r2SCAN+rVV10 predicts that the ligand transfer F* + Ga(CH3)3 → CH3* + GaF(CH3)2, which hands CH3 to a top Li atom (originally bonded to 5 F) on LiF(100) slab (simulation cell with a 1.18 nm² cross-section parallel to the surface) (remark: the ligand ends on another atom) has a C-Li distance in the product between the atoms that were meant to bond of 4.57 Å.